First-principles data

Compound, Space group, System, Theory, Remark, Result
a single Mg adatom at an A step (with a square microfacet) of Rh(111), -, -, transition-state theory on RPBE with PBEsol's prefactor, the same calculation in r2SCAN+rVV10 missed its lab check on barriers, hop frequency per pathway on the terrace at 25 °C 1.2e+11 s⁻¹
alpha-quartz SiO₂, P3₂21, "complex of a C atom occupying an O lattice site and a S atom occupying an O lattice site (C_O–S_O), charge +1, spin 1/2, about C1 symmetry, nucleus: S with 1 C at 1.76 Å and 2 Si at 2.18 to 2.27 Å, part of the defect, 1.76 Å from the atom with the most spin", r2SCAN on HSE06 geometries, the isotropic part lacks core polarization, isotropic ³³S hyperfine constant 35.6 MHz; ³³S axial hyperfine coupling constant b (where A∥ = a + 2b) 9.04 MHz
amorphous InZnO_x (In/Zn = 5/1), -, "In atom (bonded to 5 O; 1.90 Å from the defect) at an O vacancy (charge +2; the missing O was bonded to 3 In; nearest metals In at 1.9 Å, In at 2.0 Å, In at 2.2 Å, In at 3.7 Å and In at 3.9 Å)", DFT-r2SCAN, "not checked against measurements; a learned potential made the glass; without the cell's charged background, about 0.2 eV higher per unit of positive charge; with the core hole its sign may differ", initial-state In 1s core-level shift (CLS) from the mean In binding energy in the defect-free film 0.24 eV; initial-state chemical shift of the In 1s XPS binding energy from the same atom's defect-free value 0.03 eV
α-PdCl2(110), -, "reaction Pd(C2H5)2* → Pd vacancy + Pd(C2H5)2(g) at a top Pd atom (originally bonded to 4 Cl), 1.55 nm² cell", rev-vdW-DF2//r2SCAN+rVV10, not checked against measurements; a state may be metastable, E_des of the etch product 2.91 eV
diamond cubic Si, Fd3̄m, "complex of a F interstitial and an O interstitial (Fᵢ–Oᵢ), spin state with total moment 1 μB for defect charge 0 and 0 μB for defect charge -1, metastable form of the defect at charge 0", DFT-HSE06, one charge is never the lowest (negative U); from an extrapolated curve; such values missed their lab check, "Franck–Condon shift dFC in charge state 0, from the geometry of charge state -1 0.29 eV; Huang–Rhys factor in charge state 0, starting from the geometry of charge state -1 11"
"Si(GeH₃)(OH)₂-GeH₃ + H₂O₂ reaction in water (Si–Ge bond oxidation, cluster model of SiGe)", -, "1 further explicit water, etchant at 1 mol/L, an alternative to the lowest path found, one-step oxidation", ωB97M-V/SMD//B3LYP-D4, this method missed its lab check; ωB97M-V's barriers for Ge and SiGe are far above those from measured etch rates, Gibbs energy of activation at 25 °C taken as the largest increase from the reactants or any preceding minimum 120.0 kJ mol⁻¹
amorphous 10:1:1 indium-gallium-zinc oxide, -, "In atom (bonded to 5 O; to 6 O without the defect; 2.38 Å from the defect) at an O vacancy with one H 2.5 Å away (charge -1; as H on metal; the missing O was bonded to 3 In and 1 Ga; the metals nearest to the vacant site are Ga at 1.6 Å, In at 2.1 Å, In at 2.2 Å, In at 2.4 Å and In at 3.6 Å)", HSE06 on r2SCAN geometries, "such values missed their lab check, which had only other elements; a learned potential made the glass; the structure isn't a minimum in HSE06; metals trap two of the electrons, and in HSE06 such forms are almost never as stable as charge +1; the sign means little, as η is near 1", ¹¹⁵In nuclear quadrupole coupling constant (C_Q) -260 MHz
"NH₂/NH-terminated β-Si₃N₄(0001) (6.0 NH₂/nm², 6.0 NH/nm²)", -, "etch step (*N)2(*NH)Si(CH3) + HF(g) + H2O(g) → (*N)2(*NH)SiF + CH4(g) + H2O(g) (HF replacing CH3, with H2O as the proton's relay), in-plane cell area of 1.50 nm²", HSE06-D3(BJ)//r2SCAN+rVV10 with a ωB97M-V cluster correction, r2SCAN+rVV10 missed its lab check on barriers; a proton is already shared or passed in the adsorbed state, activation barrier relative to the adsorbed reactants 2.28 eV
[Bi(C₃H₄N₂)₂(H₂O)₆]³⁺ dissolved in water, -, "distorted dodecahedral, singlet, ligand bound by 2 ring N, protonated at ring N ×2; ligand, in any protonation state: pyrazole", B3LYP-D4/C-PCM with no outer waters, -, internuclear distance between the most positively charged H and the O bonded to it 0.972 angstrom; zero-point vibrational energy (ZPVE) 767.1 kJ mol⁻¹; coordination number of Bi 8
layered hexagonal (held flat) ZnS with Cd on 25% of the cation sites, -, "stress-free, one quasi-random Zn36Cd12S48 cell", DFT-r2SCAN, not checked against measurements, "energy difference from the wurtzite phase, E − E_wurtzite 305.3 meV per formula unit"
Si₀.₅Ge₀.₅(100)-2×1 with one F saturating the dangling bond of each dimer atom, -, "etch step F2(g) → F (on a further Si and a further Ge) + F (on a further Si), with the surface's Si-Ge parted (the first reaction of F2 near the Si-Ge dimer bond of (*GeF)(*Si)2SiF), near the site: one Ge that starts bonded to F at 1.75, Si at 2.40, Si at 2.47 and Ge at 2.44 Å, 1.22 nm² cell", transition-state theory on HSE06-D3(BJ)//r2SCAN+rVV10, r2SCAN+rVV10 missed its lab check on barriers; another bond may react more easily; one random arrangement of the alloy, "base-10 logarithm of the reaction rate in s⁻¹ per unoccupied site, starting from the gaseous reactant at 1 Torr and 25 °C -0.6; base-10 logarithm of the reaction rate in s⁻¹ per unoccupied site, starting from the gaseous reactant at 1 Torr and 250 °C 0.8; base-10 logarithm of the reaction rate in s⁻¹ per unoccupied site, starting from the gaseous reactant at 1 Torr and 600 °C 1.7"
"(Ca, Hf) co-substituted perovskite SrTiO₃ (4 Ca on Sr sites and 4 Hf on Ti sites per 8 formula units)", -, "single SQS, zero stress, space group P1", r2SCAN+rVV10, not checked against measurements, effective coordination number of Ca 7.5; largest Ca displacement magnitude u_max from ideal positions 0.28 angstrom; mean bond distance around Ti 1.953 angstrom; shortest Ti–ligand distance 1.845 angstrom; effective coordination number of Ti 5.6; largest Ti displacement magnitude u_max from ideal positions 0.15 angstrom